Calculated properties

PBEsol+SOC predicts that a Sc substitutional on Ta in ferroelectric lithium tantalate (R3c) (on 1 of 14 sublattice sites) has a cell spin magnetic moment of 1.998 μ_B, a maximum local spin moment of 0.431 μ_B and a magnitude of the largest atomic orbital magnetic moment of 0.003 μ_B. WC predicts that a P substitutional on Se in rhombohedral La2Se3 (lanthanum(III) selenide) (R-3c) (x_P = 16.7%) has a cell spin magnetic moment of 1 μ_B and a maximum local spin moment of 0.620 μ_B. PBEsol predicts that a neutral N-site vacancy (site 3 of 8) in monoclinic Al4GaB3N8 (Cm) (periodic cell with 32 atoms) has a cell spin magnetic moment of 1 μ_B and a maximum local spin moment of 0.053 μ_B. r2SCAN gives As substituting for Te (next to 6 Li and 3 Na) in NaLiTe (P-62m) (1 in 9) a cell spin magnetic moment of 0.998 μ_B and a maximum local spin moment of 0.372 μ_B. r2SCAN predicts that a neutral Cd-on-Al antisite (site 1 of 2) in CdAl2S3Se (P1) (35-atom cell) has a cell spin magnetic moment of 1 μ_B and a maximum local spin moment of 0.163 μ_B. PBEsol predicts that a neutral native N interstitial in tetragonal La3Si2N3O4 (I-4m2) (periodic cell with 60 atoms) has a cell spin magnetic moment of 1 μ_B and a maximum local spin moment of 0.187 μ_B. r2SCAN predicts that a Si substitutional on P in orthorhombic HgNaPO4 (Cmcm) (on 1 of 4 sublattice sites) has a cell spin magnetic moment of 0.999 μ_B and a maximum local spin moment of 0.329 μ_B. r2SCAN+D3(BJ) gives a P substitutional on O in corundum-type indium oxide (on 1 of 18 sublattice sites) a cell spin magnetic moment of 1.001 μ_B and a maximum local spin moment of 0.516 μ_B. r2SCAN predicts that Bi substituting for Si in ZrFe2Si (Fm-3m) (1 in 8) (remark: doubtful) has a cell spin magnetic moment of 1 μ_B and a maximum local spin moment of 0.325 μ_B. HISS predicts that a Zr substitutional on Ta in cubic NbTa3K4O12 (Im-3m) (on 1 of 6 sublattice sites) (remark: doubtful) has a cell spin magnetic moment of 1 μ_B. r2SCAN+D3(BJ) gives a neutral native Br interstitial in triclinic ZrSe2Br2 (P-1) (periodic cell with 30 atoms) a cell spin magnetic moment of 1 μ_B and a maximum local spin moment of 0.270 μ_B. r2SCAN+rVV10 gives a neutral native La interstitial in trigonal La2H2Cl3I (P3m1) (periodic cell with 32 atoms) a cell spin magnetic moment of 3 μ_B and a maximum local spin moment of 0.348 μ_B. r2SCAN+rVV10 gives a neutral S-site vacancy in tavorite NiLiSO4F (periodic cell with 32 atoms) a cell spin magnetic moment of 0.000 μ_B and a maximum local spin moment of 1.774 μ_B. LDA predicts that a Se substitutional on Br in rhombohedral ScRb3Br6 (R-3) (on 1 of 18 sublattice sites) has a cell spin magnetic moment of 1 μ_B and a maximum local spin moment of 0.717 μ_B. r2SCAN gives a Sb substitutional on Se (site 1 of 3) in wurtz-stannite Cu2MgSiSe4 (on 1 of 16 sublattice sites) a cell spin magnetic moment of 0.941 μ_B and a maximum local spin moment of 0.159 μ_B. LDA gives a neutral N-site vacancy in trigonal Al2In2NP3 (P3m1) (periodic cell with 32 atoms) (remark: doubtful) a cell spin magnetic moment of 0.117 μ_B and a maximum local spin moment of 0.008 μ_B.